Computed values

Compound; Space group; System; Functional; Remark; Result; observed
TaRu₂Pt; C2/m; -; AM05; -; density of states within about 0.4 eV of the Fermi energy 0.753 states/eV per atom; -
NbIrNiAl; F-43m; -; r2SCAN meta-GGA; -; "density of states within about 0.2 eV of the Fermi energy 1.050 states/eV per atom; mean magnitude of the group velocity on the Fermi surface 2.127 10⁵ m/s"; -
Be₂Hg₄TeSe₅; Cm; -4.5% biaxial strain in the (001) plane, other dimensions held; DFT (PBEsol); -; "strain energy Es 45.23 meV/atom; half-trace of the in-plane stress tensor (compression negative) -7.025 GPa"; -
Ti₃Ru; Pm-3n; -; PET-OMAD-S (machine-learned potential); -; atomic volume 15.2 A^3/atom; -
Ba2IrZnO6; Fm-3m; +2% biaxial strain in the (001) plane, other dimensions held; r2SCAN meta-GGA; not the ground state; lowest q = 0 optical phonon frequency ν_opt (minus sign if imaginary) 98.15 1/cm; -
Zr₂NbNi₂; Immm; -; optPBE-vdW; -; density of states within about 0.2 eV of the Fermi energy 1.269 states/eV per atom; -
SrCdCu₄O₆; Pmm2; -; HSE06 hybrid DFT; -; density of states within about 0.4 eV of the Fermi energy 0.217 states/eV per atom; -
BaZnSi3; I-4m2; -; r2SCAN+D4+SOC; -; atomic volume 20.3 A^3/atom; -
B2 MnPd; Pm-3m; +2.4% biaxial strain in the (001) plane, other dimensions held; MACE-MPA-0 (machine-learned potential); not the ground state; lowest q = 0 optical phonon frequency ν_opt (minus sign if imaginary) 162.2 1/cm; -
FeSi-type RuSi; -; +3% uniaxial strain along [001]; rVV10; -; atomic volume 13.6 A^3/atom; -
SrLa2Te2F4; I4/mmm; -; HSE06 hybrid DFT; -; theoretical min. direct gap 1.365 eV; -
AgCu₂Al; I-4m2; -; PET-OMat-S (machine-learned potential); -; "C44 53.90 GPa; νH 0.384"; -
CdHg₂S₂Se; Cmc2₁; -; DFT (PBEsol); -; atomic volume 26.2 A^3/atom; -
BaAgAl₆; P4/mmm; -; PBEsol+D3(BJ); -; theoretical band gap Eg 0.00 eV; -
MgTiF₆; Fm-3m; -; DFT-LDA; -; theoretical min. direct gap 4.771 eV; -
Ba₄RhAsBr₂; P2/m; -; r2SCAN meta-GGA; -; enthalpy of formation -1.56 eV atom⁻¹; -
tetragonal CsAgCl₂; -; -; DFT-LDA; -; enthalpy of formation -1.38 eV atom⁻¹; -
A15 Mo₃Ge; -; -; r2SCAN+rVV10; doubtful: it includes the strain energy of another functional's geometry; enthalpy of formation -0.18 eV atom⁻¹; formation enthalpy -21 kJ/mol, or -0.0544 eV/atom
RbHgScF6; P312; -2.4% uniaxial strain along [11-20]; HSE06 hybrid DFT; -; theoretical min. direct gap 5.416 eV; -
Ga₂Ge; C2/m; -; DFT-LDA; doubtful: the cells may differ in a second way, such as a distortion that only some of them made, so their differences needn't come from the stated change; "density of states within about 0.2 eV of the Fermi energy 0.417 states/eV per atom; mean magnitude of the group velocity on the Fermi surface 11.82 10⁵ m/s"; -
τ-MnAl; P4/mmm; +0.5% uniaxial strain along [100]; HISS; -; theoretical band gap Eg 0.00 eV; -
In3Al2SbTe6; C2/m; -; SevenNet-0 (machine-learned potential); -; "transverse elastic wave velocity in the polycrystal 1.615 km s⁻¹; Debye temperature from elastic constants 171.0 K"; -
Ba₂RuAlO₆; Fm-3m; +4.5% shear strain between [110] and [001]; r2SCAN+SOC; not the ground state; "highest spin magnetic moment among all atomic sites 1.900 μB; magnitude of the largest atomic orbital magnetic moment 0.022 μB"; -
ZrCu₂Ga; Fm-3m; -; r2SCAN meta-GGA; without LO-TO splitting; ω_max(Γ) 214 1/cm; -